Computed values

1. CaCO3 (calcium carbonate) (P-1), (001) facet, 6.2-Å-thick slab: hybrid DFT (HSE06) calculated smallest direct gap 6.182 eV